Calculations on Ta<sub>3</sub>Ni<sub>11</sub>H<sub>2</sub>Te<sub>2</sub> [I4/mmm] (spin-restricted) with r2SCAN yield a crystal density of 10.24 g/cc, a cohesion energy of 4.89 eV per atom and a density of states at the Fermi energy of 0.557 per eV per atom. Calculations on Si8Sb3As8 [P-3] with r2SCAN+D4 yield a crystal density of 4.01 g/cc and a ΔE vs. competing phases of 34 meV/atom. With r2SCAN+rVV10, we obtain for In<sub>3</sub>SbSe<sub>3</sub> [Pm] a crystal density of 5.30 g/cc, a ΔE vs. competing phases of 16 meV/atom and a cohesion energy of 3.24 eV per atom. Calculations on ScHfO<sub>3</sub>F [P2<sub>1</sub>/c] with r2SCAN yield a crystal density of 7.01 g/cc, a ΔE vs. competing phases of 2 meV/atom and a cohesion energy of 7.24 eV per atom. With r2SCAN, we obtain for Na<sub>5</sub>Ca<sub>7</sub>Co<sub>4</sub>N<sub>12</sub> [C2] a crystal density of 3.18 g/cc, a ΔE vs. competing phases of 57 meV/atom, a cohesion energy of 3.94 eV per atom and a density of states at the Fermi energy of 0.17 per eV per atom. With r2SCAN, we obtain for RuCu [P4/nmm] a crystal density of 10.77 g/cc, a cohesion energy of 4.93 eV per atom and a density of states at the Fermi energy of 0.815 per eV per atom. With r2SCAN, we obtain for K<sub>2</sub>Pd<sub>5</sub>AlAs<sub>2</sub> [I4/mmm] a crystal density of 6.55 g/cc, a ΔE vs. competing phases of 3 meV/atom, a cohesion energy of 3.75 eV per atom and a density of states at the Fermi energy of 0.36 per eV per atom. Calculations on BaZrGe<sub>3</sub>O<sub>9</sub> [P-6c2] with r2SCAN yield a crystal density of 4.47 g/cc, a ΔE vs. competing phases of 12 meV/atom and a cohesion energy of 5.69 eV per atom. Calculations on CsLaIr<sub>4</sub>Ge<sub>2</sub>Si<sub>2</sub> [P4/mmm] with r2SCAN yield a crystal density of 9.61 g/cc, a ΔE vs. competing phases of 23 meV/atom and a density of states at the Fermi energy of 0.37 per eV per atom. With r2SCAN+rVV10, we obtain for Sr3Ca2As3 [P63/mcm] a crystal density of 4.07 g/cc, a ΔE vs. competing phases of 21 meV/atom, a cohesion energy of 3.71 eV per atom and a density of states at the Fermi energy of 0.01 per eV per atom. With r2SCAN, we obtain for Zr<sub>4</sub>Mn<sub>3</sub>Fe<sub>3</sub>Ni<sub>2</sub> [Amm2] a crystal density of 7.37 g/cc, a ΔE vs. competing phases of 4 meV/atom, a cohesion energy of 4.89 eV per atom and a density of states at the Fermi energy of 0.41 per eV per atom. Calculations on La<sub>2</sub>TiWO<sub>7</sub>Cl<sub>2</sub> [P4<sub>2</sub>/m] with r2SCAN yield a crystal density of 5.37 g/cc, a ΔE vs. competing phases of 126 meV/atom and a cohesion energy of 6.34 eV per atom.